First-principles data

With r2SCAN, we obtain for the (110) surface plane of SnTa$_2$ in I4/mmm, #139 a surface energy per unit area of 1.70 J/m². With G₀W₀@r2SCAN (with r2SCAN's spin-orbit coupling added), we obtain for zinc-blende CdS in F-43m a minimum vertical band gap from one-shot GW with spin-orbit coupling of 2.32 eV and a theoretical ΔE$_g$ (direct minus fundamental, SOC-corrected G0W0) of 0.00 eV. With r2SCAN, we obtain for CuH$_2$Pd$_2$ in I4/mmm, #139 a volume per atom of 9.6 Å³/atom. Calculations on the (21$\bar{3}$0) surface plane of AuInO$_2$ in P6$_3$/mmc, #194 with r2SCAN yield a surface energy per unit area of 0.98 J/m².